{"formula": "monoclinic Ag₃PtCl₆F₂", "sg": "C2/m, No. 12", "xc": "r2SCAN", "computed band gap in the presence of spin-orbit coupling [eV]": 0.00}
{"formula": "orthorhombic ScPTe", "sg": "Pmmn, No. 59", "xc": "HSE06", "computed band gap in the presence of spin-orbit coupling [eV]": 0.00}
{"formula": "monoclinic Na₂Tl₃RuO₆", "sg": "C2/m, No. 12", "xc": "r2SCAN", "computed band gap in the presence of spin-orbit coupling [eV]": 0.00}
{"formula": "rhombohedral Mg₃Rh₃Bi", "sg": "R3̄m, No. 166", "xc": "HSE06", "computed band gap in the presence of spin-orbit coupling [eV]": 0.00}
{"formula": "orthorhombic La₄BiAs₂", "sg": "Cmcm, No. 63", "xc": "r2SCAN+rVV10", "computed band gap in the presence of spin-orbit coupling [eV]": 0.00}
{"formula": "HfSiTe", "sg": "P4/nmm", "xc": "HSE06", "computed band gap in the presence of spin-orbit coupling [eV]": 0.00}
{"formula": "orthorhombic Mg₂Ir₂Zn", "sg": "Immm, No. 71", "xc": "r2SCAN", "computed band gap in the presence of spin-orbit coupling [eV]": 0.00}
{"formula": "Pd7SnBi2As2", "sg": "I4/mmm", "xc": "HSE06", "computed band gap in the presence of spin-orbit coupling [eV]": 0.00}
{"formula": "tetragonal FePt₆Cu₂", "sg": "P4₂/mnm, No. 136", "xc": "r2SCAN", "computed band gap in the presence of spin-orbit coupling [eV]": 0.00}
{"formula": "monoclinic TlRuOCl₄", "sg": "C2/m, No. 12", "xc": "r2SCAN+rVV10", "computed band gap in the presence of spin-orbit coupling [eV]": 0.00}
{"formula": "tetragonal Ni₅Zn₂Sb", "sg": "I4/mmm, No. 139", "xc": "r2SCAN", "computed band gap in the presence of spin-orbit coupling [eV]": 0.00}
{"formula": "tetragonal Sc₄Sn₂C", "sg": "I4/mmm, No. 139", "xc": "HSE06", "computed band gap in the presence of spin-orbit coupling [eV]": 0.00}
{"formula": "monoclinic La₃Ce₂PuN₆", "sg": "C2/m, No. 12", "xc": "r2SCAN", "computed band gap in the presence of spin-orbit coupling [eV]": 0.00}
{"formula": "rhombohedral ScHfNb₂C₄", "sg": "R3m, No. 160", "xc": "r2SCAN", "computed band gap in the presence of spin-orbit coupling [eV]": 0.00}
{"formula": "tetragonal Y₂MgNi₄Sn₃", "sg": "P4̄m2, No. 115", "xc": "r2SCAN", "computed band gap in the presence of spin-orbit coupling [eV]": 0.00}
{"formula": "triclinic In₃Sn₃Bi", "sg": "P1̄, No. 2", "xc": "HSE06", "computed band gap in the presence of spin-orbit coupling [eV]": 0.00}
{"formula": "CaW2B6", "sg": "Immm", "xc": "r2SCAN", "computed band gap in the presence of spin-orbit coupling [eV]": 0.00}
{"formula": "tetragonal ordered Hf₀.₅Ti₀.₅Zn", "sg": "P4/mmm, No. 123", "xc": "r2SCAN", "computed band gap in the presence of spin-orbit coupling [eV]": 0.00}
{"formula": "hexagonal HfZrBiP", "sg": "P6̄m2, No. 187", "xc": "r2SCAN", "computed band gap in the presence of spin-orbit coupling [eV]": 0.00}
{"formula": "tetragonal CoRhPt₂", "sg": "P4mm, No. 99", "xc": "r2SCAN", "computed band gap in the presence of spin-orbit coupling [eV]": 0.00}
{"formula": "orthorhombic Y₂RhPtIn₄", "sg": "Amm2, No. 38", "xc": "r2SCAN", "computed band gap in the presence of spin-orbit coupling [eV]": 0.00}
{"formula": "tetragonal Sc₂MgSn₂", "sg": "P4/mbm, No. 127", "xc": "r2SCAN", "computed band gap in the presence of spin-orbit coupling [eV]": 0.00}
{"formula": "Cs4NdAc3S8", "sg": "R-3m", "xc": "r2SCAN+rVV10", "remark": "4f levels left out", "computed band gap in the presence of spin-orbit coupling [eV]": 2.70}
{"formula": "BaSrSn6", "sg": "P-6m2", "xc": "r2SCAN", "computed band gap in the presence of spin-orbit coupling [eV]": 0.00}